Computed values

compound	symmetry	functional	volume [Å³ per atom]
Cu3MoO6	P-1	DFT-r2SCAN	11.7
VSeF2	P1	r²SCAN+U+rVV10	16.4